Simulation summary

compound & symmetry & system & theory & remark & result \\
\hline
Ba3N & P-31m & neutral B interstitial, 24-atom cell & r2SCAN & - & density of electronic states g(E) within roughly 0.4 eV on either side of the Fermi level 0.825 states/eV per atom \\
AlNiRuTi & P4mm & Sc at the Ti position, 25% Sc-doped & PBEsol & - & density of electronic states g(E) within roughly 0.4 eV on either side of the Fermi level 0.392 states/eV per atom \\
Co23B6 & Fm-3m & - & PBE & - & density of electronic states g(E) within roughly 0.4 eV on either side of the Fermi level 1.059 states/eV per atom; spin polarisation in the vicinity of the Fermi level -51.63 %; maximum local spin moment 1.926 μB \\
ordered Ta0.5Nb0.5S2 & P6_3/mmc & - & LDA & - & density of electronic states g(E) within roughly 0.4 eV on either side of the Fermi level 0.536 states/eV per atom \\
LaCeH4 & R-3m & - & LAK & doubtful & density of electronic states g(E) within roughly 0.4 eV on either side of the Fermi level 0.885 states/eV per atom; spin polarisation in the vicinity of the Fermi level 66.40 % \\
Ta5Si3 & Fmmm & Ga at the Si position (10-fold site), sublattice concentration 1/12 & PBEsol & - & density of electronic states g(E) within roughly 0.4 eV on either side of the Fermi level 0.320 states/eV per atom \\
HfV3Si4Ge4 & C222 & - & PBE & - & density of electronic states g(E) within roughly 0.4 eV on either side of the Fermi level 0.474 states/eV per atom \\
HfZrGe2S2 & P4mm & Si substituting for Ge, 12.5% Si & WC & doubtful & density of electronic states g(E) within roughly 0.4 eV on either side of the Fermi level 0.194 states/eV per atom \\
BAlPSb & Pmm2 & neutral B-on-P antisite, 32-atom cell & PBE & - & density of electronic states g(E) within roughly 0.4 eV on either side of the Fermi level 0.159 states/eV per atom \\
SnPbLa6 & P4/mmm & - & PBE & - & density of electronic states g(E) within roughly 0.4 eV on either side of the Fermi level 1.242 states/eV per atom; Voigt–Reuss–Hill shear modulus 21.95 GPa; VRH Young's modulus 55.96 GPa; C11 62.23 GPa; C12 31.10 GPa; C13 31.08 GPa \\
face-centered cubic Al & - & - & MS2 & - & density of electronic states g(E) within roughly 0.4 eV on either side of the Fermi level 0.402 states/eV per atom \\
Pd2BaPAs & P4/mmm & - & PBE & doubtful & density of electronic states g(E) within roughly 0.4 eV on either side of the Fermi level 0.422 states/eV per atom \\
ordered Zr0.5Hf0.5N & P4/mmm & - & WC & - & density of electronic states g(E) within roughly 0.4 eV on either side of the Fermi level 0.302 states/eV per atom \\
ScTe & P6_3/mmc & Zr at the Sc position, 25% Zr-doped & rSCAN & - & density of electronic states g(E) within roughly 0.4 eV on either side of the Fermi level 0.693 states/eV per atom \\
GaCuS2 & P4/mmm & neutral S-on-Cu antisite defect, 32-atom host supercell & PBEsol+D3(BJ) & - & density of electronic states g(E) within roughly 0.4 eV on either side of the Fermi level 0.325 states/eV per atom \\
TaSi2 & P3_212 & As at the Si position, sublattice concentration 1/18 & PBEsol & - & density of electronic states g(E) within roughly 0.4 eV on either side of the Fermi level 0.311 states/eV per atom \\
Ga2In2K & I4/mmm & - & optB88-vdW & - & density of electronic states g(E) within roughly 0.4 eV on either side of the Fermi level 0.305 states/eV per atom \\
NiPtIr2Si4 & Pm & - & PBE & - & density of electronic states g(E) within roughly 0.4 eV on either side of the Fermi level 0.212 states/eV per atom \\
TiTa3C4 & Pm-3m & - & rev-vdW-DF2 & - & density of electronic states g(E) within roughly 0.4 eV on either side of the Fermi level 0.310 states/eV per atom \\
Ba2CoWO6 & Fm-3m & - & PBEsol & doubtful & density of electronic states g(E) within roughly 0.4 eV on either side of the Fermi level 0.316 states/eV per atom; spin polarisation in the vicinity of the Fermi level -94.46 % \\
ordered TiSi0.75Ge0.25 & Fmmm & Ta at the Ti position (site 2 of 2), sublattice concentration 1/16 & PBE & - & density of electronic states g(E) within roughly 0.4 eV on either side of the Fermi level 0.621 states/eV per atom \\
SnTiSe2Te2 & Pm & neutral vacant Se site (next to 2 Sn and 1 Ti), 24-atom host supercell & TPSS & - & density of electronic states g(E) within roughly 0.4 eV on either side of the Fermi level 0.455 states/eV per atom \\
La2Pt4Ga3Al3 & P6/mmm & - & PBEsol & - & density of electronic states g(E) within roughly 0.4 eV on either side of the Fermi level 0.416 states/eV per atom \\
hcp Ru & P63/mmc & - & r2SCAN & - & density of electronic states g(E) within roughly 0.4 eV on either side of the Fermi level 0.755 states/eV per atom \\